GeSc2Se2Te2 (R3m), point defect Cl(Se) (3-fold site), substitution level 1/8
functional: rVV10
lattice constant a: 3.981 angstrom
lattice constant c: 41.39 angstrom
mean dopant-site bond length (CN = 3): 2.685 angstrom
relative change in volume per atom: -0.658 %

bcc Mo, point defect W(Mo), 3.12% W-doped
functional: r2SCAN meta-GGA
lattice constant a: 3.151 angstrom
mean dopant-site bond length (CN = 8): 2.731 angstrom
relative change in volume per atom: 0.007 %

SbSeI (Pnma), point defect Pb(Sb), 25% Pb-doped
functional: PBE+D3(BJ)
lattice constant a: 8.849 angstrom
b: 4.060 angstrom
lattice constant c: 10.45 angstrom
mean dopant-site bond length (CN = 5): 3.117 angstrom
relative change in volume per atom: 1.831 %

NbWTe4 (Cm)
functional: PBE+D3(BJ)
lattice constant a: 13.51 angstrom
b: 3.588 angstrom
lattice constant c: 6.194 angstrom
density: 8.813 g/cm3
mean NN distance: 2.732 angstrom
cell angle beta (conventional cell): 98.89 °

Ag2ClBr (R-3m), point defect Zn(Ag), biaxial ε∥ = -1.5% in (0001) ({111} in cubic indices), 7.14% Zn
functional: DFT (PBE)
lattice constant a: 3.993 angstrom
lattice constant c: 20.31 angstrom
mean dopant-site bond length (CN = 6): 2.644 angstrom
relative change in volume per atom: 0.560 %

Ga4PAsSb2 (P1)
functional: r2SCAN meta-GGA
lattice constant a: 4.137 angstrom
b: 7.167 angstrom
lattice constant c: 7.179 angstrom

Ga8Se5S3 (P3m1), point defect P(S) (site 3 of 3), substitution level 1/9
functional: r2SCAN+D3(BJ)
lattice constant a: 3.703 angstrom
lattice constant c: 31.41 angstrom
mean dopant-site bond length (CN = 3): 2.320 angstrom
relative change in volume per atom: -0.472 %

IrO2 (P42/mnm), Ga substituting for Ir, under +0.75% of biaxial strain in the (001) plane, 25% Ga
functional: DFT (PBEsol)
lattice constant a: 4.518 angstrom
lattice constant c: 3.113 angstrom
mean dopant-site bond length (CN = 6): 1.983 angstrom
relative change in volume per atom: -1.127 %

Pb2ZrTiO6 (Pmm2)
functional: DFT (PBE)
lattice constant a: 4.020 angstrom
b: 7.967 angstrom

zinc-blende SnC (F-43m)
functional: DFT (PBE)
lattice constant a: 5.079 angstrom

KCo2In9 (P6/mmm), Ni substituting for Co, 1 in 4
functional: DFT (PBEsol)
lattice constant a: 8.698 angstrom
lattice constant c: 4.221 angstrom
mean dopant-site bond length (CN = 9): 2.731 angstrom
relative change in volume per atom: 0.417 %

GaAlAs2 (Pmn2_1), point defect Sn(Al), substitution level 1/8
functional: DFT (PBE)
lattice constant a: 4.091 angstrom
b: 7.079 angstrom
lattice constant c: 6.712 angstrom
mean dopant-site bond length (CN = 4): 2.676 angstrom
relative change in volume per atom: 2.188 %